Calculated properties

Formula	Symmetry	Theory	Bulk resistivity at room temperature [μΩ·cm]
Ti2Ru2CN	Imm2, no. 44	DFT-PBEsol	73